Simulation summary

A Cu antisite on the Pt site (Cu_Pt) in orthorhombic BiCuPtS3 (space group P212121) (defect formation energy minimized over growth conditions) was studied in r²SCAN with HSE06 band edges (remark: further charges may be stable), where its defect formation energy at the valence band maximum (q = 0) equals 0.33 eV and its defect formation energy at the valence band maximum (q = -1) equals 1.28 eV.